Computed values

Compound  Symmetry  System  experimental value  Method  Remark  Result
Sn2Ge2SeTe3  Pm  +1.6% [010] uniaxial strain  -  r²SCAN+rVV10  -  lattice parameter a 4.618 angstrom; unit cell dimension b 4.261 angstrom; length of lattice vector c 11.88 angstrom; ρ_calc 5.997 g/cm^3; average nearest-neighbor distance 2.730 angstrom; shortest Ge–neighbor distance in the first coordination shell 2.508 angstrom
Ni2GeSe4  Fd-3m  -  -  DFT-r2SCAN  -  formation enthalpy -0.2 eV per atom
Ti4AlN3 MAX phase  -  (0001) in-plane biaxial strain of -1.2%  unstrained Ti4AlN3 (413 MAX phase, P63/mmc): density 4.7 g/cm³; unstrained Ti4AlN3 (P63/mmc): a = 2.99, c = 23.37 Å  DFT-PBEsol  -  lattice parameter a 2.930 angstrom; length of lattice vector c 23.42 angstrom; ρ_calc 4.968 g/cm^3; average nearest-neighbor distance 2.155 angstrom; shortest N–neighbor distance in the first coordination shell 2.040 angstrom; maximum first-shell N–neighbour separation r_max 2.109 angstrom
BaSrSn2Se4  P2/m  -  -  TASK  doubtful  directionally averaged hole effective mass (harmonic mean) 0.366 mₑ
SrPbHgO2Cl2  Cm  -  -  HLE17  -  directionally averaged hole effective mass (harmonic mean) 2.372 mₑ
PbTi2GeO6  Fm-3m  at 8 GPa  -  DFT-r2SCAN  -  lattice parameter a 7.703 angstrom; ρ_calc 6.852 g/cm^3; average nearest-neighbor distance 2.085 angstrom
RbGeBiI6  P312  -  -  DFT-HSE06  -  CBM effective mass 0.56 mₑ
ZnCd2Sn3O6  P4mm  -  -  PBE0  -  computed smallest direct gap 2.409 eV
Cd7BeSeTe7  R3m  -  -  SevenNet-0 (machine-learned potential)  -  formation enthalpy -0.5 eV per atom
PdNi4Ag  F-43m  lattice fixed to that of PdCu4Ag  -  MS-B86bl  -  computed electronic band gap 0.0 eV
CaPb2SnTe3S  Pm  -  -  DFT (LDA)  -  computed smallest direct gap 0.780 eV
RbCd4Bi3  P4/mmm  -  -  DFT-HSE06  doubtful: it includes the strain energy of another functional's geometry  formation enthalpy -0.2 eV per atom
YScInN3  Imm2  +1.5% [001] uniaxial strain  -  MS2  -  computed electronic band gap 1.4 eV
Ta2Ir5RuC4  I4/mmm  -  -  TM  doubtful: it includes the strain energy of another functional's geometry  formation enthalpy 0.7 eV per atom
Hf3TaS2Te5Se  Pm  -  -  rVV10  -  density of states within about 0.4 eV of the Fermi energy 0.409 states/eV per atom
Na2Ta2Se3S  P3m1  (0001) in-plane biaxial strain of +2%  -  SevenNet-l3i5 (machine-learned potential)  -  volume per atom 21 Å³ per atom